Simulation summary

When the recoil ejection of SiH2 from the surface of Si(110):H (1 H per top Si) + 0.8 HCl/nm² (entire SiH₂ fragment knocked perpendicularly away from the surface, initially held by 2 Si–Si bonds with its Si atom 1.36 Å lower than the highest atom, lateral cell area 1.25 nm², 0 K) is calculated with r2SCAN molecular dynamics (remark: this method missed its lab check on differences between elements' cohesive energies; the threshold for a recoil of one of its atoms alone could be quite different), the threshold recoil energy is 6.54 eV and the ratio of the threshold recoil energy to the frozen-atom removal energy is 1.23. We ran r2SCAN molecular dynamics on the recoil ejection of SiCl2 from the surface of rearranged form of amorphous Si3N4 with NH2 and NH, then modified (added HCl: 6.9 per nm²) (kick along the outward normal to the group SiCl2 as a whole, which has 2 Si-N bonds to the surface and whose Si lies 4.09 Å below the highest atom, 1.16 nm² cell at 0 K) (remark: not checked against measurements; a weaker kick already tears the group apart; a learned potential made the glass; the threshold for a recoil of one of its atoms alone could be quite different) and found that its threshold recoil energy (at which the Si leaves as SiCl) is 27.6 eV. When the recoil ejection of F from the surface of initially clean Al(111) with 7.3 F atoms added per nm² (outward normal impulse on an outermost fluorine atom bound to 1 surface aluminum atom, 0.83 nm² simulation cell at 0 K) is calculated with r2SCAN molecular dynamics (remark: this method missed its lab check on differences between elements' cohesive energies), the threshold recoil energy is 8.17 eV and the ratio of the threshold recoil energy to the frozen-atom removal energy is 1.17. We ran r2SCAN molecular dynamics on the recoil ejection of Cl from the surface of hydroxylated monoclinic HfO₂(-111) (2.3 terminal and 2.3 bridging OH per nm²) with 0.8 HCl per nm² added (outward normal impulse on an outermost chlorine atom bound to 1 surface hafnium atom, 1.31 nm² simulation cell at 0 K) (remark: not checked against measurements; it probably comes clear as an ion, and the cost of making it neutral is counted) and found that its threshold recoil energy is 6.03 eV and its ratio of the threshold recoil energy to the frozen-atom removal energy is 1.10. We ran r2SCAN molecular dynamics on the recoil ejection of SiF from the surface of α-quartz SiO₂(0001), initially bare and closed by siloxane bridges, with 0.7 HF per nm² added (SiF launched as a whole along the outward normal, its Si having 3 bonds to surface O and lying 1.52 Å below the outermost atom, 1.44 nm² surface cell, T = 0 K) (remark: not checked against measurements; the threshold for a recoil of one of its atoms alone could be quite different) and found that its threshold recoil energy is 22.9 eV and its ratio of the threshold recoil energy to the frozen-atom removal energy is 1.43. We ran r2SCAN molecular dynamics on the recoil ejection of Cl from the surface of rearranged form of bare β-Ga2O3(010), then modified (O replaced by 2 Cl: 0.7 per nm²) (Cl knocked outward at 0° to the surface normal, no atom higher, 2 Cl-Ga bonds to the substrate, 1.37 nm² supercell at 0 K) (remark: not checked against measurements) and found that its threshold recoil energy is 5.70 eV and its ratio of the threshold recoil energy to the frozen-atom removal energy is 1.23. When the recoil ejection of OH from the surface of GaAs(110), with one OH on each top Ga and one H on each top As (kick along the outward normal to the group OH as a whole, which has 1 O-Ga bond to the surface and whose O lies 0.49 Å below the highest atom, 1.35 nm² cell at 0 K) is calculated with r2SCAN molecular dynamics (remark: not checked against measurements; the threshold for a recoil of one of its atoms alone could be quite different), the threshold recoil energy is 4.64 eV and the ratio of the threshold recoil energy to the frozen-atom removal energy is 1.10. We ran r2SCAN molecular dynamics on the recoil ejection of F from the surface of one-layer MoS₂ bearing 1.4 added F atoms per nm² (outward normal impulse on an outermost fluorine atom bound to 1 surface sulfur atom, 1.40 nm² simulation cell at 0 K) (remark: not checked against measurements; the fragment may still share charge with the slab where its flight was stopped) and found that its threshold recoil energy is 2.64 eV and its ratio of the threshold recoil energy to the frozen-atom removal energy is 1.09.